1. InSiTe3 (P-31m), B at the Si position (B_Si), 1 of 6 replaced: HSE06+D3(BJ) calculated largest energy gap near the Fermi level 0.889 eV, calculated energy of the lowest unoccupied state relative to the highest occupied state 0.000 eV
2. Mn3Ni2 (P4/mmm): LDA magnetization M 2.47 μ_B/atom